Simulation summary

* V<sub>3</sub>P [I-4], partner: sapphire(0001): r2SCAN+rVV10 interfacial adhesion work W<sub>adh</sub> with α-alumina (0001) (DFT, r²SCAN+rVV10) 1.53 J m⁻², interfacial energy with sapphire(0001) (r2SCAN+rVV10) 3.13 J m⁻²